DFT results

| compound | case | theory | remark | result |
|---|---|---|---|---|
| clean (010) surface of orthorhombic NiSi (Pnma, b < a and b < c) | reaction HfCl4 → HfCl3* + Cl* at a full inhibitor layer of (dimethylamino)trimethylsilane (bound by SiMe3(NMe2) → SiC5H14N* + ½ H2; 0.9 per nm²), 1.13 nm² supercell, gas pressure 10 Pa | transition-state theory on optB88-vdW//r²SCAN+rVV10 | not checked against measurements; the product can fall back, so it assumes a further step that takes 1 s; the slab has a lower form; with estimated vibrations | log10 of the net turnover frequency in s⁻¹ at 150 °C, neglecting competing reactions 0.1; log10 of the net turnover frequency in s⁻¹ at 250 °C, neglecting competing reactions -0.2; log10 of the net turnover frequency in s⁻¹ at 350 °C, neglecting competing reactions -2.1 |
| amorphous SiO$_2$ with 4.1 OH/nm² | reaction O-[C4H12NSi]* + WCl5 → O-WCl4* + [C4H12NSi]Cl at a full inhibitor layer of bis(dimethylamino)dimethylsilane (bound by SiMe2(NMe2)2 + H* → SiC4H12N* + C2H7N; 2.1 per nm²), 1.45 nm² supercell, gas pressure 10 Pa | transition-state theory on r²SCAN+rVV10 | not checked against measurements; one patch of a glass that a learned potential made; the slab has a lower form; with estimated vibrations | log10 of the net turnover frequency in s⁻¹ at 250 °C, neglecting competing reactions -19.3; log10 of the net turnover frequency in s⁻¹ at 400 °C, neglecting competing reactions -15.1; log10 of the net turnover frequency in s⁻¹ at 550 °C, neglecting competing reactions -12.3 |
| Cu(111) (clean surface) | reaction [C2H4]H* + RuO4 → [C2H4]ORuO2(OH)* at a full inhibitor layer of iodoethane (bound by EtI → C2H5* + I*; 2.7 per nm²), 1.48 nm² supercell, gas pressure 10 Pa | transition-state theory on r²SCAN+rVV10 | not checked against measurements; an upper limit; with estimated vibrations | log10 of the net turnover frequency in s⁻¹ at 150 °C, neglecting competing reactions 4.3; log10 of the net turnover frequency in s⁻¹ at 250 °C, neglecting competing reactions 4.3; log10 of the net turnover frequency in s⁻¹ at 350 °C, neglecting competing reactions 4.2 |
| native oxide of Co metal (wurtzite CoO(0001) model, 5.7 bridging OH groups per nm²) | reaction O-H* + Ru(EtCp)2 → O-Ru(EtCp)* + EtCpH (Ru(EtCp)2 = bis(ethylcyclopentadienyl)ruthenium) at a full inhibitor layer of butanethiol (bound by BuSH + OH* → C4H9S* + H2O; 5.7 per nm²), less one molecule per cell,, 1.40 nm² supercell, gas pressure 10 Pa | transition-state theory on HSE06-D3(BJ)//r²SCAN+rVV10 | not checked against measurements; a structure isn't fully relaxed; from a constrained structure, not a true saddle; the final products' energy is unknown; with estimated vibrations | log10 of the net turnover frequency in s⁻¹ at 150 °C, neglecting competing reactions -76.4; log10 of the net turnover frequency in s⁻¹ at 250 °C, neglecting competing reactions -62.0; log10 of the net turnover frequency in s⁻¹ at 350 °C, neglecting competing reactions -52.2 |
| amorphous Ta$_2$O$_5$ with 4.7 OH/nm² | reaction O-H* + Ru(acac)3 → O-Ru(acac)2* + Hacac (Ru(acac)3 = tris(acetylacetonato)ruthenium), 1.27 nm² supercell, gas pressure 10 Pa | transition-state theory on optB88-vdW//r²SCAN+rVV10 | r2SCAN+rVV10 missed its lab check on sticking probabilities; crowded by its periodic images; one patch of a glass that a learned potential made; the slab has a lower form | log10 of the net turnover frequency in s⁻¹ at 150 °C, neglecting competing reactions -6.6; log10 of the net turnover frequency in s⁻¹ at 250 °C, neglecting competing reactions -2.8; log10 of the net turnover frequency in s⁻¹ at 350 °C, neglecting competing reactions -1.4; log10 of the net turnover frequency in s⁻¹ at 450 °C, neglecting competing reactions -1.7 |
| Co(0001) (clean surface) | reaction Hf(NMe2)4 → C8H23HfN4* + H* (by C-H scission; Hf(NMe2)4 = tetrakis(dimethylamido)hafnium) at a full inhibitor layer of (dimethylamino)trimethylsilane (bound by SiMe3(NMe2) → SiC5H14N* + ½ H2; 2.0 per nm²), 1.47 nm² supercell, gas pressure 10 Pa | transition-state theory on rev-vdW-DF2//r²SCAN+rVV10 | not checked against measurements; an unconfirmed saddle; assumes that the H is carried off; the inhibitors move aside, over an unknown barrier; with estimated vibrations | log10 of the net turnover frequency in s⁻¹ at 150 °C, neglecting competing reactions -9.6; log10 of the net turnover frequency in s⁻¹ at 250 °C, neglecting competing reactions -8.8; log10 of the net turnover frequency in s⁻¹ at 350 °C, neglecting competing reactions -8.2 |
| bare W(110) | reaction HfCl4 → HfCl3* + Cl* at a full inhibitor layer of 1-hexene (bound by BuCHCH2 → C6H11* + ½ H2; 3.4 per nm²), less one molecule per cell,, 1.48 nm² cell, gas at 10 Pa | transition-state theory on rev-vdW-DF2//r²SCAN+rVV10 | not checked against measurements; from a constrained structure, not a true saddle; the inhibitors move aside, over an unknown barrier; the product can fall back, so it assumes a further step that takes 1 s; the top may be a constrained point on the way into the layer; with estimated vibrations | log10 of the net turnover frequency in s⁻¹ at 150 °C, neglecting competing reactions 1.2; log10 of the net turnover frequency in s⁻¹ at 250 °C, neglecting competing reactions -1.7; log10 of the net turnover frequency in s⁻¹ at 350 °C, neglecting competing reactions -3.7 |
| (2×1)-reconstructed Si$_{0.5}$Ge$_{0.5}$(100) with each dimer atom capped by one H | reaction BuSH → SBu* + H* (by S-H scission, opening one of the surface's Si-Ge bonds; BuSH = butanethiol), 1.22 nm² supercell, gas pressure 10 Pa | transition-state theory on ωB97M-V//r²SCAN+rVV10 | r2SCAN+rVV10 missed its lab check on sticking probabilities; a higher saddle may lie on the way; one random arrangement of the alloy; the product can fall back, so it assumes a further step that takes 1 s; the saddle covers only part of the step | log10 of the net turnover frequency in s⁻¹ at 150 °C, neglecting competing reactions -11.4; log10 of the net turnover frequency in s⁻¹ at 250 °C, neglecting competing reactions -9.4; log10 of the net turnover frequency in s⁻¹ at 350 °C, neglecting competing reactions -8.1; log10 of the net turnover frequency in s⁻¹ at 450 °C, neglecting competing reactions -8.3 |
| Ru(0001) (clean surface) | reaction HfI4 → HfI4* (between the inhibitors) at a full inhibitor layer of butanal (bound by butanal → C4H7O* + ½ H2; 3.8 per nm²), 1.57 nm² supercell, gas pressure 10 Pa | transition-state theory on rev-vdW-DF2//r²SCAN+rVV10 | not checked against measurements; from a constrained structure, not a true saddle; the inhibitors move aside, over an unknown barrier; the top may be a constrained point on the way into the layer; with estimated vibrations | log10 of the net turnover frequency in s⁻¹ at 150 °C, neglecting competing reactions -0.5; log10 of the net turnover frequency in s⁻¹ at 250 °C, neglecting competing reactions -0.8; log10 of the net turnover frequency in s⁻¹ at 350 °C, neglecting competing reactions -1.0 |
| clean TiN (100) facet | reaction Ru(tmm)(CO)3 → Ru(tmm)(CO)2* + CO* (Ru(tmm)(CO)3 = tricarbonyl(trimethylenemethane)ruthenium) at a full inhibitor layer of ethanol (bound by EtOH → C2H5O* + ½ H2; 6.7 per nm²), 1.78 nm² supercell, gas pressure 10 Pa | transition-state theory on r²SCAN+rVV10 | not checked against measurements; its electronic state is in doubt; the product can fall back, so it assumes a further step that takes 1 s; with estimated vibrations | log10 of the net turnover frequency in s⁻¹ at 150 °C, neglecting competing reactions -25.9; log10 of the net turnover frequency in s⁻¹ at 250 °C, neglecting competing reactions -21.9; log10 of the net turnover frequency in s⁻¹ at 350 °C, neglecting competing reactions -20.4 |
| hydroxylated monoclinic ZrO2(-111), with 4.5 bridging OH per nm² | reaction O-[C3H9Si]* + Zr(NMe2)4 → O-Zr(NMe2)3* + [C3H9Si]NMe2 (Zr(NMe2)4 = tetrakis(dimethylamido)zirconium) at a full inhibitor layer of (dimethylamino)trimethylsilane (bound by SiMe3(NMe2) + H* → SiC3H9* + C2H7N; 3.0 per nm²), 1.33 nm² cell, gas at 10 Pa | transition-state theory on optB88-vdW//r²SCAN+rVV10 | not checked against measurements; a higher saddle may lie on the way; from a constrained structure, not a true saddle; with estimated vibrations | log10 of the net turnover frequency in s⁻¹ at 150 °C, neglecting competing reactions -42.3; log10 of the net turnover frequency in s⁻¹ at 250 °C, neglecting competing reactions -35.8; log10 of the net turnover frequency in s⁻¹ at 350 °C, neglecting competing reactions -31.4 |
| amorphous Si$_3$N$_4$ with 4.3×10¹⁴ cm⁻² NH$_2$ and 4.3×10¹⁴ cm⁻² NH | reaction N-H* + MoO2Cl2 → N-MoO2Cl* + HCl at a full inhibitor layer of benzoic acid (bound by PhCOOH + NH2* → C7H5O2* + NH3; 4.3 per nm²), 1.16 nm² supercell, gas pressure 10 Pa | transition-state theory on r²SCAN+rVV10 | not checked against measurements; an unconfirmed saddle; its edge-sharing tetrahedra may be unusually reactive; one patch of a glass that a learned potential made; the slab has a lower form; with estimated vibrations | log10 of the net turnover frequency in s⁻¹ at 250 °C, neglecting competing reactions -19.4; log10 of the net turnover frequency in s⁻¹ at 400 °C, neglecting competing reactions -15.2; log10 of the net turnover frequency in s⁻¹ at 550 °C, neglecting competing reactions -12.4 |
| amorphous HfO2 with 6.7 OH per nm² | reaction O-H* + HfCl4 → O-HfCl3* + HCl at a full inhibitor layer of ethanol (bound by EtOH + OH* → C2H5O* + H2O; 5.9 per nm²), 1.19 nm² cell, gas at 10 Pa | transition-state theory on ωB97M-V//r²SCAN+rVV10 | not checked against measurements; one patch of a glass that a learned potential made; with estimated vibrations | log10 of the net turnover frequency in s⁻¹ at 150 °C, neglecting competing reactions -7.8; log10 of the net turnover frequency in s⁻¹ at 250 °C, neglecting competing reactions -6.6; log10 of the net turnover frequency in s⁻¹ at 350 °C, neglecting competing reactions -5.7 |
| hydroxylated hexagonal La$_2$O$_3$(0001) (10.0 OH/nm²) | reaction SiMe3(NMe2) → SiMe3* + NMe2* (with further changes of bonds; SiMe3(NMe2) = (dimethylamino)trimethylsilane), 1.20 nm² supercell, gas pressure 10 Pa | transition-state theory on rev-vdW-DF2//r²SCAN+rVV10 | this method missed its lab check on sticking probabilities; other bonds change too; the slab has a lower form; the surface has many forms, and lower ones may exist; with estimated vibrations | log10 of the net turnover frequency in s⁻¹ at 150 °C, neglecting competing reactions -9.5; log10 of the net turnover frequency in s⁻¹ at 250 °C, neglecting competing reactions -8.3; log10 of the net turnover frequency in s⁻¹ at 350 °C, neglecting competing reactions -7.5; log10 of the net turnover frequency in s⁻¹ at 450 °C, neglecting competing reactions -7.1 |
| amorphous Al$_2$O$_3$ with 7.2 OH/nm² | reaction [C4H7O2]* + Mo(CO)6 → [C4H7O2]Mo(CO)5* + CO at a full inhibitor layer of butanoic acid (bound by nPrCOOH + OH* → C4H7O2* + H2O; 4.5 per nm²), less one molecule per cell,, 1.11 nm² supercell, gas pressure 10 Pa | transition-state theory on HSE06-D3(BJ)//r²SCAN+rVV10 | not checked against measurements; an unconfirmed saddle; one patch of a glass that a learned potential made; the reference layer relaxed to a lower form; the slab has a lower form; with estimated vibrations | log10 of the net turnover frequency in s⁻¹ at 150 °C, neglecting competing reactions -12.2; log10 of the net turnover frequency in s⁻¹ at 250 °C, neglecting competing reactions -10.1; log10 of the net turnover frequency in s⁻¹ at 350 °C, neglecting competing reactions -8.6 |
| Mo native oxide, modeled as a-MoO$_3$ with 4.1 OH/nm² | reaction O-H* + MoO2Cl2 → O-MoO2Cl* + HCl at a full inhibitor layer of 3-hexyne (bound by hexyne + H* → C6H11*; 2.7 per nm²), 1.46 nm² supercell, gas pressure 10 Pa | transition-state theory on rev-vdW-DF2//r²SCAN+rVV10 | not checked against measurements; from a constrained structure, not a true saddle; one patch of a glass that a learned potential made; the products lie above the transition state; the separated products may be too high; with estimated vibrations | log10 of the net turnover frequency in s⁻¹ at 250 °C, neglecting competing reactions -3.7; log10 of the net turnover frequency in s⁻¹ at 400 °C, neglecting competing reactions -3.0; log10 of the net turnover frequency in s⁻¹ at 550 °C, neglecting competing reactions -2.6 |
| bare Mo(110) | reaction MoCl5 → MoCl4* + Cl* at a full inhibitor layer of tris(dimethylamino)(methyl)silane (bound by SiMe(NMe2)3 → SiC5H15N2* + C2H6N*; 1.3 per nm²), 1.54 nm² cell, gas at 10 Pa | transition-state theory on optB88-vdW//r²SCAN+rVV10 | not checked against measurements; an upper limit; the adsorbed precursor is ionized, so this holds only at about one per cell; the inhibitors move aside, over an unknown barrier; with estimated vibrations | log10 of the net turnover frequency in s⁻¹ at 250 °C, neglecting competing reactions 4.1; log10 of the net turnover frequency in s⁻¹ at 400 °C, neglecting competing reactions 2.1; log10 of the net turnover frequency in s⁻¹ at 550 °C, neglecting competing reactions -0.8 |
| amorphous TiO2 with 4.1 OH per nm² | reaction O-H* + TiCl4 → O-TiCl3* + HCl, 1.46 nm² cell, gas at 10 Pa | transition-state theory on rev-vdW-DF2//r²SCAN+rVV10 | this method missed its lab check on sticking probabilities; a higher saddle may lie on the way; one patch of a glass that a learned potential made; the adsorbed molecule has a nearly broken bond | log10 of the net turnover frequency in s⁻¹ at 150 °C, neglecting competing reactions 4.3; log10 of the net turnover frequency in s⁻¹ at 250 °C, neglecting competing reactions 4.2; log10 of the net turnover frequency in s⁻¹ at 350 °C, neglecting competing reactions 4.2; log10 of the net turnover frequency in s⁻¹ at 450 °C, neglecting competing reactions 4.1 |
| clean germanium (100) surface with p(2×2) ordering of buckled dimers | reaction SiH3Me → SiH2Me* + H* (SiH3Me = methylsilane), 1.28 nm² supercell, gas pressure 10 Pa | transition-state theory on rev-vdW-DF2//r²SCAN+rVV10 | this method missed its lab check on sticking probabilities; a lower path may exist; the product can fall back, so it assumes a further step that takes 1 s | log10 of the net turnover frequency in s⁻¹ at 150 °C, neglecting competing reactions -2.7; log10 of the net turnover frequency in s⁻¹ at 250 °C, neglecting competing reactions -2.0; log10 of the net turnover frequency in s⁻¹ at 350 °C, neglecting competing reactions -2.0; log10 of the net turnover frequency in s⁻¹ at 450 °C, neglecting competing reactions -3.2 |
| bare Pt(111) | reaction MoCl5 → MoCl4* + Cl* at a full inhibitor layer of acetylacetone (enol) (bound by Hacac → C5H7O2* + ½ H2; 2.4 per nm²), 1.67 nm² cell, gas at 10 Pa | transition-state theory on rev-vdW-DF2//r²SCAN+rVV10 | not checked against measurements; a higher saddle may lie on the way; a surface atom is drawn up, over an unknown barrier; an unconfirmed saddle; the inhibitors move aside, over an unknown barrier; the product can fall back, so it assumes a further step that takes 1 s; with estimated vibrations | log10 of the net turnover frequency in s⁻¹ at 250 °C, neglecting competing reactions -21.6; log10 of the net turnover frequency in s⁻¹ at 400 °C, neglecting competing reactions -19.9; log10 of the net turnover frequency in s⁻¹ at 550 °C, neglecting competing reactions -18.7 |
| AlN(0001) with 75% of the surface Al atoms bearing NH$_2$ and 25% bearing NH$_3$ | reaction N-H* + Ru(acac)3 → N-Ru(acac)2* + Hacac (Ru(acac)3 = tris(acetylacetonato)ruthenium), 1.00 nm² supercell, gas pressure 10 Pa | transition-state theory on r²SCAN+rVV10 | this method missed its lab check on sticking probabilities; a higher saddle may lie on the way; crowded by its periodic images; the polar slab has an unscreened field | log10 of the net turnover frequency in s⁻¹ at 150 °C, neglecting competing reactions -9.5; log10 of the net turnover frequency in s⁻¹ at 250 °C, neglecting competing reactions -8.6; log10 of the net turnover frequency in s⁻¹ at 350 °C, neglecting competing reactions -8.0; log10 of the net turnover frequency in s⁻¹ at 450 °C, neglecting competing reactions -7.5 |
| Cu$_2$O(100) surface bearing 5.6 bridging OH groups per nm², representing the native oxide of copper | reaction AlMe3 → C3H8Al* + H* (by C-H scission; AlMe3 = trimethylaluminium), 1.43 nm² supercell, gas pressure 10 Pa | transition-state theory on r²SCAN+rVV10 | this method missed its lab check on sticking probabilities; a by-product's leaving isn't counted; a lower path may exist; the product can fall back, so it assumes a further step that takes 1 s; with estimated vibrations | log10 of the net turnover frequency in s⁻¹ at 150 °C, neglecting competing reactions -4.3; log10 of the net turnover frequency in s⁻¹ at 250 °C, neglecting competing reactions -4.2; log10 of the net turnover frequency in s⁻¹ at 350 °C, neglecting competing reactions -5.7; log10 of the net turnover frequency in s⁻¹ at 450 °C, neglecting competing reactions -6.8 |